Calculated properties

According to RPBE, adsorbed Cl2 on bare W(110) (coverage 0.88 per nm², reacted: split into 2 × Cl (on W), 1 Cl-Cl bond opened) has a shortest bond from adsorbate Cl to surface W of 2.52 Å.